{"formula": "iPrOH adsorbed on bare α-quartz SiO2(0001), closed by siloxane bridges", "case": "coverage 0.70 per nm², intact", "xc": "rev-vdW-DF2//r²SCAN+rVV10", "remark": "not checked against measurements", "adsorption energy (negative if bound) [eV]": -0.29}
{"formula": "H2 adsorbed on F-terminated Si(100)-(2×1) with one F per dimer atom", "case": "associative (non-dissociative) adsorption at 0.85 nm⁻²", "xc": "HSE06-D3//r²SCAN+rVV10", "remark": "not checked against measurements", "adsorption energy (negative if bound) [eV]": -0.09}
{"formula": "TiCp2Me2 adsorbed on hydroxylated α-Al2O3(0001), with 15.3 bridging OH per nm²", "case": "associative (non-dissociative) adsorption at 0.73 nm⁻²", "xc": "ωB97M-V//r²SCAN+rVV10", "remark": "not checked against measurements", "adsorption energy (negative if bound) [eV]": -0.94}
{"formula": "HF on Ru(0001) with 11.8 preadsorbed O atoms per nm²", "case": "lateral cell area: 1.02 nm²", "xc": "optB88-vdW//rev-vdW-DF2", "remark": "the same calculation in rev-vdW-DF2 missed its lab check on clean surfaces", "adsorption energy E_ads (negative = bound) [eV]": -0.24, "change in adsorption energy relative to the clean surface (positive = weaker binding) [eV]": -0.01}